Computed values

crystal	system	functional	remark	r(O-W) [Å]	distance from adsorbate O to the bonded surface Si atom [Å]	distance from adsorbate O to the bonded surface Co atom [Å]	perpendicular height above the outermost heavy atom of the adsorbate-free substrate [Å]
adsorbate-free CoSi$_2$(111) cut to expose an intact Si-Co-Si sandwich layer	O atom (in Cl2OW; bonded to W, and to Si and Co of the surface) of reacted WOCl4 (split into Cl2OW (on Co and Si), Cl (on Si) and Cl (on Co and Si)), coverage 0.91 per nm²	r2SCAN+rVV10	other products may be lower	2.01	1.67	1.98	1.2